compound, system, method, remark, ΔE_ads for the molecularly adsorbed state (negative = stable) [eV]
bare molybdenum(110), "MoF6 adsorbed on a full inhibitor layer of bis(dimethylamino)dimethylsilane (bound by SiMe2(NMe2)2 → SiC6H17N2* + ½ H2; 2.0 per nm²), 1.54 nm² of surface per supercell", r2SCAN+rVV10, "not checked against measurements; the adsorbed precursor is ionized, so this holds only at about one per cell", -2.65
a-HfO2 slab with 6.7 surface OH per nm², "HfCl4 adsorbed on a full inhibitor layer of trichloro(propyl)silane (bound by Si(nPr)Cl3 + H* → SiC3H7Cl2* + HCl; 2.5 per nm²), less one molecule per cell,, 1.19 nm² of surface per supercell", ωB97M-V//r2SCAN+rVV10, not checked against measurements; one patch of a glass that a learned potential made, -2.16
amorphous Si3N4 surface with 4.3 NH2 nm⁻² and 4.3 NH nm⁻², "tetrakis(dimethylamido)hafnium adsorbed on a full inhibitor layer of phenol (bound by phenol → C6H5O* + H*; 1.7 per nm²), less one molecule per cell,, 1.16 nm² of surface per supercell", optB88-vdW//r2SCAN+rVV10, not checked against measurements; one patch of a glass that a learned potential made; the slab has a lower form, -1.31
a-Al2O3 slab with 7.2 surface OH per nm², "MoCl5 adsorbed on a full inhibitor layer of CF3COOH (bound by CF3COOH + OH* → C2O2F3* + H2O; 3.6 per nm²), less one molecule per cell,, 1.11 nm² of surface per supercell", optB88-vdW//r2SCAN+rVV10, not checked against measurements; one patch of a glass that a learned potential made; the slab has a lower form, -1.32
bare tungsten(110), "NH3 adsorbed on a full inhibitor layer of aniline (bound by aniline → C6H6N* + ½ H2; 2.7 per nm²), 1.48 nm² of surface per supercell", rev-vdW-DF2//r2SCAN+rVV10, r2SCAN+rVV10 missed its lab check on layers' densities and losses; includes a rearrangement of the surface, -0.30
bare ruthenium(10-10), "MoCl5 adsorbed on a full inhibitor layer of (dimethylamino)trimethylsilane (bound by SiMe3(NMe2) → SiC5H14N* + ½ H2; 2.2 per nm²), less one molecule per cell,, 0.92 nm² of surface per supercell", r2SCAN+rVV10, "not checked against measurements; r2SCAN+rVV10's magnetism here may be an artefact; the inhibitors move aside, over an unknown barrier", -6.35
bare copper(110), "tricarbonyl(trimethylenemethane)ruthenium adsorbed on a full inhibitor layer of aniline (bound by aniline → C6H6N* + ½ H2; 3.7 per nm²), less one molecule per cell,, 1.08 nm² of surface per supercell", rev-vdW-DF2//r2SCAN+rVV10, not checked against measurements, -0.55
clean (100)-oriented TiN surface, "tricarbonyl(trimethylenemethane)ruthenium adsorbed on a full inhibitor layer of butylsilane (bound by SiH3(nBu) → SiC4H11* + ½ H2; 5.6 per nm²), 1.78 nm² of surface per supercell", optB88-vdW//r2SCAN+rVV10, not checked against measurements; its electronic state is in doubt, -0.42
α-cristobalite SiO2(101) with a surface Si-H density of 4.9 nm⁻², "tetrakis(ethylmethylamido)hafnium adsorbed, 1.63 nm² of surface per supercell", r2SCAN+rVV10, not checked against measurements, -0.68
bare rhodium(111), "bis(ethylcyclopentadienyl)ruthenium adsorbed on a full inhibitor layer of aniline (bound by aniline → C6H6N* + ½ H2; 3.0 per nm²), less one molecule per cell,, 0.99 nm² of surface per supercell", r2SCAN+rVV10, not checked against measurements; r2SCAN+rVV10's magnetism here may be an artefact, -1.17
bare c-TaN(100) (distorted), "pentakis(dimethylamido)tantalum adsorbed on a full inhibitor layer of aniline (bound by aniline → C6H6N* + ½ H2; 3.9 per nm²), less one molecule per cell,, 1.54 nm² of surface per supercell", optB88-vdW//r2SCAN+rVV10, not checked against measurements; its electronic state is in doubt; the ideal slab's distortion is peculiar to this cell, -1.29
bare platinum(111), "MoO2Cl2 adsorbed on a full inhibitor layer of acetic acid (bound by AcOH → C2H3O2* + ½ H2; 7.2 per nm²), less one molecule per cell,, 1.67 nm² of surface per supercell", optB88-vdW//r2SCAN+rVV10, not checked against measurements, -0.81